First-principles data

| formula | case | method | aluminum–oxygen bond length [angstrom] | aluminum–nitrogen bond distance to the adsorbate [angstrom] |
|---|---|---|---|---|
| pristine α-Al₂O₃(0001) | surface Al atom (bonded to 3 O, and to N of the adsorbate; 0.3 Å above the adsorbate-free surface's top heavy atom) beside intact adsorbed HNEtMe, coverage 0.73 per nm² | r2SCAN+rVV10 | 1.72 | 1.97 |